{"compound": "PtCuPO2", "space_group": "Cmc2_1, orthorhombic", "method": "PBEsol", "min. optical phonon freq. at Γ (imag. as negative) [1/cm]": 62.14}